Simulation summary

Calculations on gaseous Ni(CO)3(CNMe) (name: tricarbonyl(methyl isocyanide)nickel) with ωB97X-D3(BJ) yield a Hirshfeld charge on the Ni atom of -0.09 e, a Hirshfeld charge on each carbonyl ligand of -0.02 e and a Hirshfeld charge on the methyl isocyanide ligand of 0.16 e.
Calculations on gaseous Ni(CO)(CNMe)⁻ (doublet, anion of: carbonyl(methyl isocyanide)nickel) with ωB97X-D3(BJ) yield a Hirshfeld charge on the Ni atom of -0.24 e, a Hirshfeld charge on the carbonyl ligand of -0.32 e, a Hirshfeld charge on the methyl isocyanide ligand of -0.44 e, a Hirshfeld spin population on the Ni atom of -0.01, a Hirshfeld spin population on the carbonyl ligand of 0.32 and a Hirshfeld spin population on the methyl isocyanide ligand of 0.69.